a single Ru adatom on Au(100) was studied in r2SCAN+rVV10 (remark: this method missed its lab check on metal adatoms; one such structure, met by chance), where its free-atom-referenced adsorption energy once the atom has entered or restructured the surface equals -4.480 eV.
one Ir adatom on the Cu(110) surface biaxially compressed by 1.5% was studied in r2SCAN+rVV10 (remark: this method missed its lab check on metal adatoms; one such structure, met by chance), where its free-atom-referenced adsorption energy once the atom has entered or restructured the surface equals -6.196 eV.
a single Ru adatom on Ru(0001) with Pb in a quarter of its top layer was studied in PBEsol (remark: the same calculation in r2SCAN+rVV10 missed its lab check on metal adatoms; the added element's arrangement is assumed; one such structure, met by chance), where its free-atom-referenced adsorption energy once the atom has entered or restructured the surface equals -8.437 eV.
an isolated Ir adatom at an Zn-alloyed A-type step edge on Ir(111) (Zn in alternate edge sites) was studied in r2SCAN+rVV10 (remark: this method missed its lab check on metal adatoms; the added element's arrangement is assumed; one such structure, met by chance), where its free-atom-referenced adsorption energy once the atom has entered or restructured the surface equals -8.029 eV.
a single W adatom on W(110) with a 3:1 W:Bi mixed surface layer was studied in r2SCAN+rVV10 (remark: this method missed its lab check on metal adatoms; the added element's arrangement is assumed; one such structure, met by chance), where its free-atom-referenced adsorption energy once the atom has entered or restructured the surface equals -9.715 eV.
Within r2SCAN+rVV10, a single Mo adatom at a close-packed Mo(110) step with Sn occupying half of the edge sites in alternation (remark: this method missed its lab check on metal adatoms; the slab's magnetism may be an artefact; the added element's arrangement is assumed; one such structure, met by chance) is found to have a free-atom-referenced adsorption energy once the atom has entered or restructured the surface of -5.623 eV.
an isolated Rh adatom at an Bi-alloyed A-type step edge on Rh(111) (Bi in alternate edge sites) was studied in PBEsol (remark: the same calculation in r2SCAN+rVV10 missed its lab check on metal adatoms; the added element's arrangement is assumed; one such structure, met by chance), where its free-atom-referenced adsorption energy once the atom has entered or restructured the surface equals -6.987 eV.